compound, space group, system, method, remark, result
diamond cubic Si, Fd-3m, "C on Si's site next to interstitial Fe, net spin 3 μB at charge +1 and 2 μB at charge 0, in a metastable form at charge 0", DD-r2SCAN, the pair isn't bound at some charges; such values missed their lab check, "spectral width of the emission at T = 0 K (e⁻ capture, initial q = +1) 0.10 eV; luminescence band width at 0 K for capture of a hole by the defect with charge 0 0.14 eV"
rutile (titanium dioxide), -, "cobalt on the titanium site, overall spin moment 1 μB when the defect charge is 0, 2 μB when it is -1, metastable arrangement when it is -1", hybrid DFT (HSE06), the same atoms are lower as another defect; a lower electronic state was found; depends on the cell's size; such values missed their lab check, "spectral width of the emission at T = 0 K (e⁻ capture, initial q = 0) 0.50 eV"
wurtzite GaN, P63mc, "S on N's site next to a vacancy of Ga, net spin 1 μB at charge -1 and 0 μB at charge -2", hybrid DFT (HSE06), such values missed their lab check, "spectral width of the emission at T = 0 K (e⁻ capture, initial q = -1) 0.42 eV; luminescence band width at 0 K for capture of a hole by the defect with charge -2 0.37 eV"
HfO2, Pca21, "La on Hf's site, net spin 1 μB at charge 0 and 0 μB at charge -1", HISS, the same atoms are lower as another defect; such values missed their lab check, "spectral width of the emission at T = 0 K (e⁻ capture, initial q = 0) 0.66 eV"
aluminum nitride (AlN), -, "missing aluminum atom adjacent to carbon on the nitrogen site, total magnetic moment 1 μB for q = +3 and 0 μB for q = +2", HISS, it has rearranged away from the named sites; the same atoms are lower as another defect; an unsure charge correction; such values missed their lab check, "spectral width of the emission at T = 0 K (e⁻ capture, initial q = +3) 0.62 eV"
4H-silicon carbide, -, "fluorine interstitial adjacent to a missing silicon atom, Si_k site, net magnetic moment 1 μB when the charge is -2 and 0 μB when it is -3", hybrid DFT (HSE06), such values missed their lab check, luminescence band width at 0 K for capture of a hole by the defect with charge -3 0.34 eV
gallium arsenide (GaAs), -, "tantalum on the gallium site, total magnetic moment 1 μB for q = +1 and 2 μB for q = 0", HISS, such values missed their lab check, "spectral width of the emission at T = 0 K (e⁻ capture, initial q = +1) 0.12 eV; luminescence band width at 0 K for capture of a hole by the defect with charge 0 0.12 eV"
monoclinic gallium oxide, -, "missing gallium atom adjacent to zirconium on the gallium site, on Ga bonded to 4 O at 1.84 Å on average and Ga bonded to 4 O at 1.84 Å on average, magnetization 1 μB per cell at charge -1 and 0 μB per cell at charge -2, not the lowest-energy form at charge -1", HISS, it has rearranged away from the named sites; one charge is never the lowest (negative U); such values missed their lab check, "spectral width of the emission at T = 0 K (e⁻ capture, initial q = -1) 0.61 eV"
MgO, Fm-3m, "vacancy of O, net spin 1 μB at charge +1 and 0 μB at charge 0", hybrid DFT (HSE06), such values missed their lab check, "spectral width of the emission at T = 0 K (e⁻ capture, initial q = +1) 0.68 eV; luminescence band width at 0 K for capture of a hole by the defect with charge 0 0.70 eV"
beta-silicon nitride, -, "missing nitrogen atom adjacent to hafnium on the silicon site, N site with Si coordination number 3 and average bond distance 1.73 Å, supercell moment 0 μB for charge +1, 1 μB for charge 0", HISS, such values missed their lab check, "spectral width of the emission at T = 0 K (e⁻ capture, initial q = +1) 0.54 eV; luminescence band width at 0 K for capture of a hole by the defect with charge 0 0.53 eV"
hexagonal La2O3, P-3m1, "Cu on La's site, net spin 2 μB at charge +2 and 1 μB at charge +1", HISS, it has rearranged away from the named sites; the same atoms are lower as another defect; such values missed their lab check, "spectral width of the emission at T = 0 K (e⁻ capture, initial q = +2) 0.48 eV"
rutile germanium dioxide, P42/mnm, "iron on the germanium site, overall spin moment 2 μB when the defect charge is 0, 3 μB when it is -1, metastable arrangement when it is -1", HISS, a lower electronic state was found; such values missed their lab check, "spectral width of the emission at T = 0 K (e⁻ capture, initial q = 0) 0.73 eV"
aluminum arsenide (AlAs), -, "missing aluminum atom, total magnetic moment 2 μB for q = -1 and 1 μB for q = -2", hybrid DFT (HSE06), the spin is unsure; such values missed their lab check, luminescence band width at 0 K for capture of a hole by the defect with charge -2 0.14 eV
alpha-quartz SiO2, P3221, "Ge on Si's site next to a vacancy of O, net spin 1 μB at charge +1 and 0 μB at charge 0, in a metastable form at charge +1", HISS, one charge is never the lowest (negative U); such values missed their lab check, "spectral width of the emission at T = 0 K (e⁻ capture, initial q = +1) 0.78 eV"
rhombohedral perovskite lanthanum aluminate, -, "manganese on the aluminum site, total magnetic moment 3 μB for q = +1 and 4 μB for q = 0", DD-r2SCAN, such values missed their lab check, luminescence band width at 0 K for capture of a hole by the defect with charge 0 0.59 eV
monoclinic zirconia, P21/c, "arsenic on the oxygen site, O site with Zr coordination number 4 and average bond distance 2.21 Å, supercell moment 1 μB for charge +4, 0 μB for charge +3", HISS, it has rearranged away from the named sites; one charge is never the lowest (negative U); such values missed their lab check, "spectral width of the emission at T = 0 K (e⁻ capture, initial q = +4) 0.52 eV"